Computed values

crystal; case; functional; remark; result
trigonal tellurium; As interstitial defect; DD-RSH-CAM; "an unsure finite-size correction; a lower state may be missing; a charge may not be stable; this method missed its lab check on levels"; "zero phonon line (hole capture at charge 0) 0.27 eV; relaxation energy (hole capture at charge 0) 0.17 eV; mean phonon energy (hole capture at charge 0) 9 meV; lower bound on the Huang Rhys factor (hole capture at charge 0) 18.7; classical barrier to nonradiative capture (hole capture at charge 0) 0.01 eV"
4H-silicon carbide; Zn substituting for C, site 2b, first coordination shell 4 × Si, average site–Si distance 1.88 Å; r²SCAN with HSE06 band edges; -; "zero phonon line (hole capture at charge 0) 1.72 eV; relaxation energy (hole capture at charge 0) 0.34 eV; mean phonon energy (hole capture at charge 0) 79 meV; lower bound on the Huang Rhys factor (hole capture at charge 0) 4.4; classical barrier to nonradiative capture (hole capture at charge 0) 1.38 eV; emission width at 300 K (hole capture at charge 0) 0.41 eV"